Calculated properties

According to TASK, a (10-10)-oriented film of Cu2Al (roughly 11 Å in thickness, corresponding to a {211} face of the cubic parent) has a density of electronic states g(E) within roughly 0.2 eV on either side of the Fermi level of 0.291 states/eV per atom.
At the HSE06 level, the (001) surface of WCr [P4/nmm] (12.0 Å film) shows a density of electronic states g(E) within roughly 0.2 eV on either side of the Fermi level of 0.665 states/eV per atom.
According to r2SCAN, the Ta3Mo4 (10-11) surface [No. 166] (d_slab = 11.4 Å) has a density of electronic states g(E) within roughly 0.2 eV on either side of the Fermi level of 0.721 states/eV per atom.
According to r2SCAN, the NbPtGe (11-20) surface [No. 187] (d_slab = 12.9 Å) (remark: doubtful) has a density of electronic states g(E) within roughly 0.2 eV on either side of the Fermi level of 0.616 states/eV per atom.
According to r2SCAN, Ti2CoCu [No. 225] has a density of electronic states g(E) within roughly 0.2 eV on either side of the Fermi level of 1.040 states/eV per atom and a mean magnitude of the group velocity on the Fermi surface of 2.607 10⁵ m/s.
According to HSE06, the LaPt2ZnSi (100) surface [No. 129] (d_slab = 4.2 Å) has a density of electronic states g(E) within roughly 0.2 eV on either side of the Fermi level of 0.474 states/eV per atom.
At the r2SCAN level, the Zn3In (010) surface [No. 63] (d_slab = 12.6 Å) shows a density of electronic states g(E) within roughly 0.2 eV on either side of the Fermi level of 0.307 states/eV per atom.
At the r2SCAN+D3(BJ) level, the MgYAu2Zn2 (11-20) surface [No. 164] (d_slab = 8.9 Å) shows a density of electronic states g(E) within roughly 0.2 eV on either side of the Fermi level of 0.459 states/eV per atom.
At the WC level, TaMoN2 [No. 164] shows a density of electronic states g(E) within roughly 0.2 eV on either side of the Fermi level of 0.385 states/eV per atom and a mean magnitude of the group velocity on the Fermi surface of 6.241 10⁵ m/s.
According to PBEsol, the (001) surface of Sc5S2 [C2/c] (12.4 Å film) has a density of electronic states g(E) within roughly 0.2 eV on either side of the Fermi level of 1.221 states/eV per atom.
At the MVS level, VPdAu [No. 107] shows a density of electronic states g(E) within roughly 0.2 eV on either side of the Fermi level of 0.995 states/eV per atom and a mean magnitude of the group velocity on the Fermi surface of 3.378 10⁵ m/s.
According to BEEF-vdW, the Ni4AgAl5 (110) surface [No. 123] (d_slab = 4.1 Å) (remark: doubtful) has a density of electronic states g(E) within roughly 0.2 eV on either side of the Fermi level of 0.568 states/eV per atom.
At the r2SCAN+SOC level, the Sc2RuIr (110) surface [No. 225] (d_slab = 9.0 Å) shows a density of electronic states g(E) within roughly 0.2 eV on either side of the Fermi level of 0.769 states/eV per atom.
According to PBEsol, the Nb3N2 (0001) surface [No. 167] (d_slab = 10.3 Å) has a density of electronic states g(E) within roughly 0.2 eV on either side of the Fermi level of 0.643 states/eV per atom.
According to HSE06, the TiTa2W8 (001) surface [No. 12] (d_slab = 13.7 Å) has a density of electronic states g(E) within roughly 0.2 eV on either side of the Fermi level of 0.528 states/eV per atom.
At the r2SCAN level, the NiPS (001) surface [No. 14] (d_slab = 10.9 Å) shows a density of electronic states g(E) within roughly 0.2 eV on either side of the Fermi level of 0.481 states/eV per atom.
According to r2SCAN, the ZrIr6Al5 (010) surface [No. 65] (d_slab = 18.8 Å) has a density of electronic states g(E) within roughly 0.2 eV on either side of the Fermi level of 0.414 states/eV per atom.
According to r2SCAN+SOC, the Zr2AuAg (100) surface [No. 139] (d_slab = 4.2 Å) (remark: doubtful) has a density of electronic states g(E) within roughly 0.2 eV on either side of the Fermi level of 1.157 states/eV per atom.
At the vdW-DF-C09 level, CaPdCuZn [No. 160] shows a density of electronic states g(E) within roughly 0.2 eV on either side of the Fermi level of 0.404 states/eV per atom and a mean magnitude of the group velocity on the Fermi surface of 7.882 10⁵ m/s.
At the HSE06 level, Y3Cu2Zn4 [No. 12] shows a density of electronic states g(E) within roughly 0.2 eV on either side of the Fermi level of 0.655 states/eV per atom.
At the r2SCAN level, the Pt5Cu4 (100) surface [No. 139] (d_slab = 8.1 Å) shows a density of electronic states g(E) within roughly 0.2 eV on either side of the Fermi level of 1.034 states/eV per atom.
According to r2SCAN+D3(BJ)-ATM+SOC, the BaZn3Ga (100) surface [No. 107] (d_slab = 4.5 Å) has a density of electronic states g(E) within roughly 0.2 eV on either side of the Fermi level of 0.614 states/eV per atom.
At the LDA level, InAu3Sn [Pmmn] shows a density of electronic states g(E) within roughly 0.2 eV on either side of the Fermi level of 0.414 states/eV per atom.
At the HSEsol level, the (11-20) surface of Ti4CP2N [P-3m1] (6.3 Å film) shows a density of electronic states g(E) within roughly 0.2 eV on either side of the Fermi level of 0.332 states/eV per atom.